Simulation summary

With DFT-HSE06, we obtain for MgCd3S2Te2 [Cm, #8] a volume of 29.3 Å³ per atom. With DFT-PBEsol, we obtain for a (11-20)-oriented surface of MgCd3SeTe3 [P3m1, #156] (9.0 Å film) a surface energy of 0.25 J/m². With EAM (force field), we obtain for a (110)-oriented surface of Ta2MoFe intermetallic [Fm-3m, #225] (6.6 Å film) a surface energy of 2.20 J/m². Calculations on a (100)-oriented surface of Nb2Ir2In intermetallic [P4/mbm, #127] (3.8 Å film) with DFT-HSE06 (remark: doubtful: it includes the strain energy of another functional's geometry) yield a surface energy of 2.19 J/m².